GaPt2Zr [P63/mmc] by GGA-PBEsol => elastic constant C33 335.4 GPa, elastic constant C44 58.99 GPa, Poisson's ratio (Hill average) 0.342, longitudinal speed of sound in a polycrystal 4.624 km/s, transverse speed of sound in a polycrystal 2.265 km/s, elastic Debye temperature 294.9 K